Computed values

According to DFT-PBEsol, a thin (001)-oriented layer of YS (yttrium monosulfide) (about 11 Å thick, with La for the outermost Y) has a density of electronic states g(E) within roughly 0.2 eV on either side of the Fermi level of 0.475 states/eV per atom. At the DFT-PBEsol level, Se_S (next to 3 Zn) in a sheet of ZnIn2S4 (ZIS) (1 in 16) shows a calculated energy gap between occupied and unoccupied states of 0.000 eV. According to DFT-PBEsol, Hf3O8(010) surface [Cmmm, No. 65] (5.6 Å film) (remark: doubtful: it includes the strain energy of another functional's geometry) has a surface formation energy of 0.97 J/m². According to DFT-PBE, the (11-20) surface of MgCdZnO3 [P3m1] (7.8 Å film) has a surface formation energy of 1.17 J/m².